Calculated properties

- Si(111), with one H on each top Si atom, then modified (added HCl: 1.7 per nm²), recoil ejection of H from the surface, kick along the outward normal to the H atom, which has 1 H-Si bond to the surface and is outermost, 1.15 nm² cell at 0 K: HSE06 on r²SCAN geometries (remark: the same calculation in r2SCAN missed its lab check on differences between elements' cohesive energies) frozen-atom removal energy (to take neutral H far away with every atom frozen) 3.63 eV
- a-Si<sub>2</sub>N<sub>2</sub>O with 1.7 NH<sub>2</sub>/nm², 3.4 OH/nm² and 3.4 NH/nm², C atom (bonded to H, O and C, and to N of the surface) of intact adsorbed MeCHO, coverage 0.85 per nm²: r²SCAN+rVV10 (remark: one small patch, and a learned potential made the glass; the surface is metastable, as it has a lower form; at best metastable, as a reacted form is lower) bond length C-H 1.09 Å, bond length C-O 1.42 Å, bond length C-C 1.51 Å, bond length C-N (to the surface) 1.47 Å, height above the adsorbate-free surface's top heavy atom 0.4 Å
- AlN(10-10) slab with a single H adsorbed on every top-layer N and a single NH<sub>2</sub> on every top-layer Al, band of the Al-N stretch of NH2 bonded to Al (mixed with the motion of the slab's own bonds; the lower in wavenumber of 2 such; 5 modes per cell) at the reacting site before the step N-H* + MoO2Cl2 → N-MoO2Cl* + HCl, 0.9 nm² cell: r²SCAN+rVV10 (remark: not checked against measurements) infrared intensity (per cell, field normal to the surface) 0.2 km/mol
- bare β-Si3N4(0001), N atom (bonded to H, C and Si, and to Si of the surface; donating an H bond to N; N-C 1.56 Å, N-Si 1.93 Å, N-surface Si 1.86 Å) of intact adsorbed SiH2(NHtBu)2, coverage 0.67 per nm²: HSE06 ΔSCF on r²SCAN+rVV10 geometries (remark: its lab check passed, but had no case like this; the surface is metastable, as it has a lower form; partly dissociated, with a bond stretched by over 18%; at best metastable, as a reacted form is lower) core-level N 1s binding energy (from the vacuum level of the adsorbate-free surface, calibrated to one measured line) 404.79 eV, core-level N 1s binding-energy shift (relative to the substrate's own line) 2.13 eV
- clean C54 TiSi<sub>2</sub>(001) surface, surface Ti atom (bonded to H and 8 Si; level with the adsorbate-free surface's top heavy atom) beside intact adsorbed SiH3(NiPr2), coverage 0.64 per nm²: RPBE ΔSCF on r²SCAN+rVV10 geometries (remark: its lab check passed, but had no case like this; the thin slab distorts; the surface is metastable, as it has a lower form; a bond of the surface opens) core-level Ti 2p3/2 binding-energy shift (relative to the substrate's own line) 0.42 eV
- glassy GeS<sub>2</sub>, one Xe atom, at one cell's bottleneck, centred 2.1 Å from the nearest atom of the undisturbed glass, closest contact Xe to S 3.35 Å: transition-state theory on r²SCAN+rVV10 (remark: not checked against measurements; a learned potential made the glass; bonds of the glass change; the top is approximate, as no saddle converged; uncertain by an order of magnitude or more; a real film may be far more permeable) log10 of the permeability in mol/(m s Pa) (that cell's, dilute gas, 25 °C) -29.8, log10 of the permeability in mol/(m s Pa) (that cell's, dilute gas, 200 °C) -24.1, log10 of the permeability in mol/(m s Pa) (that cell's, dilute gas, 400 °C) -21.2
- Ru(PhEt) adsorbed on Ru(10-15) precovered with 13.3 O per nm², 1.35 nm² cell, PhEt: ethylbenzene: r²SCAN+rVV10//rev-vdW-DF2 (remark: the same calculation in rev-vdW-DF2 missed its lab check on clean surfaces; an adsorbate's ring lies on the surface, and has nearly left its metal; the search may have missed a lower arrangement of the layer; it binds differently on the clean surface) change in adsorption energy from the clean surface (positive if weaker) 1.70 eV
- amorphous InGaZnO4 (cooled at 3 K/ps), Zn atom (bonded to 4 O; 2.74 Å from the defect) at interstitial H (charge +1; as a hydroxyl; nearest metals In at 2.6 Å, In at 2.6 Å, In at 2.6 Å, Zn at 2.7 Å and Zn at 3.0 Å): r²SCAN (remark: such values missed their lab check; a learned potential made the glass) quadrupole coupling C_Q of ⁶⁷Zn 19.0 MHz, field-gradient asymmetry η 0.09
- protolytic elimination of HCl from TiCl<sub>4</sub> + PH<sub>3</sub> to form Ti(PH<sub>2</sub>)Cl<sub>3</sub> in the gas phase: r²SCAN-D4//ωB97X-D3(BJ) (remark: the same calculation in ωB97M-V missed its lab check on transition metals' reaction enthalpies) reaction enthalpy at 298 K 120.9 kJ/mol
- substitutional tin on an molybdenum site in a-Mo<sub>2</sub>C, mean over sites: r²SCAN (remark: a learned potential made the glass) Bader charge of Sn 0.07 e, Bader volume of Sn 17.4 Å³, magnetic moment of Sn 0 μB, distance from Sn to its nearest atom 2.52 Å
- Sb monomer on monolayer WS<sub>2</sub>: transition-state theory on rev-vdW-DF2 (remark: the same calculation in r2SCAN+rVV10 missed its lab check on barriers; a closer site of lower spin may have been missed; the prefactor is assumed, and may be tenfold off; only a scale, as the barrier is under 3 kT) rate per path of hopping in the easiest direction (25 °C) 3.1e+12 s⁻¹, rate per path of hopping in the easiest direction (100 °C) 4.4e+12 s⁻¹, rate per path of hopping in the easiest direction (250 °C) 7.3e+12 s⁻¹, rate per path of hopping in the easiest direction (400 °C) 1e+13 s⁻¹
- bare α-Al<sub>2</sub>O<sub>3</sub> (1-102) substrate, C atom (in C3H9Si; bonded to 3 H and Si; one of 3 alike) of reacted SiMe3Cl (split into C3H9Si (on O) and Cl (on Al)), coverage 0.82 per nm²: PBEsol ΔSCF on r²SCAN+rVV10 geometries (remark: not checked against measurements; other products may be lower) core-level C 1s binding-energy shift (relative to C bonded to 3 H and Si in gaseous SiMe3Cl) -0.62 eV
- reactant adduct in the vapor-phase protolysis step In(CH<sub>3</sub>)<sub>2</sub>(OH) + H<sub>2</sub>O → In(CH<sub>3</sub>)(OH)<sub>2</sub> + CH<sub>4</sub>, singlet: ωB97X-D3(BJ) In-C distance (bond that the reaction breaks) 2.13 Å, In-C Mayer bond order (bond that the reaction breaks) 1.06, H-O distance (bond that the reaction breaks) 0.97 Å, H-O Mayer bond order (bond that the reaction breaks) 0.97, In-O distance (bond that the reaction forms) 2.40 Å, In-O Mayer bond order (bond that the reaction forms) 0.31
- surface step HCl* + O* → OH* + Cl* over Al-terminated Ni<sub>2</sub>Al<sub>3</sub>(10-11): r²SCAN+rVV10//rev-vdW-DF2 (remark: not checked against measurements) reaction energy (each species adsorbed separately) -1.57 eV
- a-InZnO (In:Zn = 2:1), O atom (bonded to 3 In and 1 Zn; 2.91 Å from the defect) at interstitial H (charge +1; as a hydroxyl; nearest metals In at 2.6 Å, In at 2.6 Å, In at 2.9 Å, In at 3.4 Å and In at 3.5 Å): r²SCAN (remark: such values missed their lab check; a learned potential made the glass) quadrupole coupling C_Q of ¹⁷O 3.11 MHz, field-gradient asymmetry η 0.58
- cubic GaAs, Ga-site Zr (Zr<sub>Ga</sub>), net spin 0 μB at charge +1 and 1 μB at charge 0: HSE (remark: such energies were too low in their lab check) vertical emission energy if radiative (electron capture at charge +1) 0.23 eV, vertical photoionization energy (electron release from charge 0) 0.41 eV, vertical emission energy if radiative (hole capture at charge 0) 0.94 eV, vertical photoionization energy (hole release from charge +1) 1.12 eV
- Cu<sub>2</sub>O [#224], K diffusing interstitially, path: the lowest for long-range travel, charge +1: GGA-PBEsol (remark: not checked against measurements) migration barrier 0.23 eV
- adsorbate-free Ni(111) surface, ordered monolayer of the carboxylic acid C11H5F17O2 (R-COOH → RCOO* + ½ H2, R = 1H,1H,2H,2H-perfluorodecyl), 2.4 molecules per nm², 1 per cell: optB88-vdW on rev-vdW-DF2 geometries (remark: this kind of calculation missed its lab check; such changes were mostly too negative; noisy by about 0.05 eV) change in work function on coating 0.38 eV
- beta-Ga<sub>2</sub>O<sub>3</sub> [#12], O-site C (C<sub>O</sub>), threefold (two tetrahedral Ga neighbors) O site, charge -1, 1 unpaired electron, no free-carrier scattering, 1e20 defects/cm³, averaged over directions: r²SCAN + T-matrix and Boltzmann transport (remark: this method missed its lab check on dopants that give free carriers; the defect's scattering is probably a little low; leaves out scattering by the defect's spin or reorientation) lattice thermal conductivity at 200 K 29.0 W/(m K), lattice thermal conductivity at 400 K 12.8 W/(m K), lattice thermal conductivity at 600 K 8.36 W/(m K)
- tetragonal MoSi<sub>2</sub>(110) ∥ TiN(001) coincidence interface with S on an Si site, one solute atom per 1.06 nm², matched at 6:12 surface cells, rotated by 1.7°, TiN strained by 2.7% and -3.8%: r²SCAN (remark: this method missed its lab check; an idealized interface, with no sites tried inside the TiN) Rice-Wang change in the work of separation per solute atom (negative if embrittling) (solute on the MoSi2 fracture surface) -1.10 eV, change in the work of separation per area (solute on the MoSi2 fracture surface) -0.17 J/m²
- the reaction Si2H6* + F* → SiH3SiH2* + HF* on Si-terminated tetragonal MoSi2(112) precovered with 14.5 F per nm², 1.24 nm² cell: rev-vdW-DF2 (remark: this method missed its lab check on clean surfaces' barriers; the surface itself rearranges; an adsorbed state may be short-lived; the layer rearranges into a higher form than its reference, and a lower one may exist; the layer has a lower arrangement that the search missed; the barrier may be too high, as the path starts above the reactants' lowest state; may include a further rebuilding of the surface) reverse activation barrier from the separately adsorbed products 1.52 eV
- amorphous In-Ga-Zn oxide (In:Ga:Zn = 3:1:1), In atom (bonded to 5 O at 2.09 to 2.16 Å), defect-free, quenched sample 8: HSE06 on r²SCAN geometries (remark: such values missed their lab check, which had only other elements; a learned potential made the glass) quadrupole coupling C_Q of ¹¹⁵In 247 MHz
- ordered Hf<sub>0.5</sub>Zr<sub>0.5</sub>O<sub>2</sub> [#7], N–Sc complex (N<sub>O</sub>–Sc<sub>Hf</sub>), polar orthorhombic phase, Hf and Zr in alternate (001) planes, charge +1, spin 1/2, on the O site with 2 Hf and 1 Zr at a mean 2.11 Å, about C1 symmetry, nucleus: Sc with 6 O at 2.00 to 2.27 Å and 1 N at 2.08 Å, part of the defect, 2.08 Å from the atom with the most spin: HSE net spin on the atom (in its Voronoi cell) 0.001 electrons, net s spin on the atom (in its PAW sphere) -0.001 electrons, net d spin on the atom (in its PAW sphere) -0.001 electrons
- ferroelectric orthorhombic HfO<sub>2</sub>, La–N complex (La<sub>Hf</sub>–N<sub>O</sub>), charge +2, at a 3-fold site of O, C1 symmetry: PBEsol at r²SCAN's lattice mean distance from N to 2 O neighbours (for the defect's N) 1.456 Å
- hydrolytic Ge–O bond scission of GeH<sub>3</sub>-OH by H<sub>3</sub>O⁺ in aqueous acid, 3 further explicit waters, etchant at 1 mol/L, associative path: ωB97M-V/SMD//B3LYP-D4 (remark: this method missed its lab check; the change with temperature is unreliable) Gibbs energy barrier at 80 °C (largest rise from the reactants or any minimum reached first) 43.1 kJ/mol, log10 of the Eyring rate per bond in s⁻¹ (80 °C, 1 mol/L of etchant) 6.5, Gibbs energy barrier at 160 °C (largest rise from the reactants or any minimum reached first) 55.8 kJ/mol, log10 of the Eyring rate per bond in s⁻¹ (160 °C, 1 mol/L of etchant) 6.2
- gallium dangling bond back-bonded to three nitrogen atoms near the interface of HfO<sub>2</sub> with the (0001) surface of GaN, 0.7 Å into the GaN from interface 1, the Ga face, (0001), of GaN against HfO2, total charge 0, reaction: Ga• + HF → Ga-F + H: RPBE + transition-state theory with a kT/h prefactor (remark: one path at one site in one model; the released atom ends up bonded, not free; not checked against measurements) log10 of the zero-point-corrected forward rate per second (at 125 °C) 4.6, log10 of the zero-point-corrected forward rate per second (at 400 °C) 8.2
- MgO [Fm-3m], interstitial As, charge -1, no free-carrier scattering, 1e20 defects/cm³, 300 K, relaxation-time approximation: r²SCAN + T-matrix and Boltzmann transport (remark: this method missed its lab check on dopants that give free carriers; the defect's scattering is probably a little low) phonon frequency (below which 50% of the heat is carried) 6.3 THz, phonon mean free path (below which 50% of the heat is carried) 17 nm
- the reactant complex of the gas-phase abstraction Si(CH3)3(N(CH3)2) + O → Si(CH2)(CH3)2(N(CH3)2) + OH, triplet: ωB97X-D3(BJ) entropy at 298 K and 1 bar relative to the separated reactants -115.6 J/(mol K), N-O distance (additional bond between the two reactants) 2.21 Å, N-O Mayer bond order (additional bond between the two reactants) 0.29, total Hirshfeld charge on the first reactant's atoms 0.15 e, net spin population on the first reactant's atoms 0.32
- amorphous In-Zn oxide (In:Zn = 5:1), 60 In atoms, defect-free, quenched sample 5: r²SCAN (remark: such values missed their lab check, which had only other elements; a learned potential made the glass) mean size of the quadrupole coupling C_Q of ¹¹⁵In (over all) 203 MHz, mean size of the quadrupole coupling C_Q of ¹¹⁵In (over the 26 bonded to 5 O) 214 MHz, mean size of the quadrupole coupling C_Q of ¹¹⁵In (over the 32 bonded to 6 O) 187 MHz
- the gas-phase abstraction Sn(CH3)4 + CH3 → Sn(CH2)(CH3)3 + CH4: CCSD(T)//ωB97X-D3(BJ) (remark: the same calculation in ωB97M-V missed its lab check on activation energies; its basis overbinds saddles with such heavy atoms, so the barrier is probably too low) activation enthalpy at 298 K (from separated reactants, doublet path) 53.8 kJ/mol
- clean palladium (111) surface, reaction WF6 → WF5* + F* (dissociative adsorption), 1.05 nm² cell: transition-state theory on rev-vdW-DF2//r²SCAN+rVV10 (remark: r2SCAN+rVV10 missed its lab check on barriers; its electronic state is in doubt) log10 of the rate constant of crossing the barrier in s⁻¹ (from the adsorbed state, 300 °C) 0.0, log10 of the rate constant of crossing the barrier in s⁻¹ (from the adsorbed state, 400 °C) 1.7
- HF<sub>2</sub>⁻-mediated Sc–O bond scission in the Sc<sub>2</sub>O<sub>3</sub> model cluster ScCl<sub>2</sub>(H<sub>2</sub>O)-OSc(OH)<sub>2</sub>(H<sub>2</sub>O) in water, 3 further explicit waters, etchant at 1 mol/L, an alternative to the lowest path found, a path on which the metal first binds the new group: ωB97M-V/C-PCM//B3LYP-D4 (remark: this method missed its lab check; the metal has fewer neighbors than in many solids, so may react far more easily than its film; the metal may hold too few waters; ωB97M-V's barriers on metals are below measured ones; forms with a further bridge, which can be much lower, were left out) Gibbs energy barrier at 25 °C (largest rise from the reactants or any minimum reached first) 63.6 kJ/mol